DFT results

Task: estimate the r2SCAN result for Be2Ca3As2S2 (R-3m).
Answer: net spin moment 0.0 μ_B/atom

Q: What does r²SCAN+rVV10 give for Be4YCsN4 (P4/nbm)?
A: The net spin moment is 0.0 μ_B/atom.

Q: What does r²SCAN+rVV10 give for Pb3Te4 (R-3m)?
A: The net spin moment is 0.0 μ_B/atom.

Q: What does r2SCAN give for Hg2Hf2U (I4/mmm)?
A: The net spin moment is 0.0 μ_B/atom.